Computed values

crystal; symmetry; system; method; ΔE vs. P1 order [meV/atom]
ordered In₀.₅Ga₀.₅Sb; Cm; R3m order; GGA-PBEsol; 8.739